Formula & Symmetry & Theory & Remark & Net moment [μB per atom] \\
\hline
Cs10Ag5MnTa4Te20 & Fdd2 & r2SCAN+rVV10 & the magnetic order is undecided & 0.10 \\
K$_2$MoTeF$_{12}$ & P1 & r2SCAN+rVV10 & - & 0.00 \\
Cr$_2$VBO$_6$ & Pnma & r²SCAN & - & 0.00 \\
Na$_4$Fe$_5$O$_{10}$ & P$\bar{1}$ & r2SCAN+U+rVV10 & the magnetic order is undecided & 0.00 \\
TlAgS & Pnma & r²SCAN & - & 0.00 \\
CaScGaSiO$_6$ & P2$_1$/c & r²SCAN & - & 0.00 \\
B1 AgCl & - & r²SCAN & - & 0.00 \\
Mo4AuGaN2 & P2/m & r²SCAN & - & 0.00 \\
SrScZn$_3$ & R$\bar{3}$m & r2SCAN+rVV10 & - & 0.00 \\
FeTiO$_3$ & P$\bar{1}$ & r2SCAN+U & - & 0.00 \\
Sc$_3$Zr$_2$Bi$_3$ & P6$_3$/mcm & r2SCAN+rVV10 & - & 0.00 \\
Sr$_3$Rh$_4$ & Immm & GGA-PBEsol & the magnetic order is undecided & 0.00 \\
HgBe$_3$Te$_4$ & P6$_3$mc & r²SCAN & - & 0.00 \\
Sc3V11C12 & C2/m & r²SCAN & - & 0.00 \\
ZnTe & P4$_2$/mnm & r2SCAN+rVV10 & - & 0.00 \\
KGaAs$_2$O$_7$ & P$\bar{1}$ & r²SCAN & - & 0.00 \\
RbSc$_2$Ti$_3$N$_6$ & P3m1 & r²SCAN & - & 0.00 \\
TiAg & P$\bar{3}$m1 & r²SCAN & - & 0.00 \\
Ba$_2$PbSi$_2$O$_6$(SO$_4$) & Pnma & r²SCAN & - & 0.00 \\
LaZnAsO & P6$_3$mc & r²SCAN & - & 0.00 \\
PbZrO$_3$ & Pnma & r²SCAN & - & 0.00 \\
La$_3$P$_2$N & Pnma & HSE & - & 0.00 \\
SrCu$_2$GeS$_4$ & P3$_1$21 & HSE & - & 0.00 \\
Th2CH2 & P-3m1 & GGA-PBEsol & - & 0.00 \\